Simulation summary

GGA-PBEsol predicts that the (010) surface of Mg2Y3Au3In (Amm2) (6.5 Å film) has a surface energy γ of 1.4 J/m2.
HISS predicts that AuCu3-type In<sub>3</sub>Yb (111) (5.3 Å thin film) (remark: doubtful: it includes the strain energy of another functional's geometry) has a surface energy γ of 0.6 J/m2.